Compound	Symmetry	System	Theory	Remark	Activation energy for Ru-vacancy-mediated diffusion at equilibrium under Ru-rich conditions, referenced to the most stable site [eV]	Q (V_Al mechanism, equilibrium, Ru-rich, from the most stable site) [eV]	Q (V_Ru mechanism, equilibrium, Al-rich, from the most stable site) [eV]	Activation energy for Al-vacancy-mediated diffusion at equilibrium under Al-rich conditions, referenced to the most stable site [eV]
Ru2Al3	I4/mmm, no. 139	Co in solid solution, element-rich limits at μi = μi(pure element) or where a vacancy formation energy reaches zero, other compounds neglected	r2SCAN meta-GGA	this method missed its lab check; this route is in doubt	6.03	2.91	3.82	7.09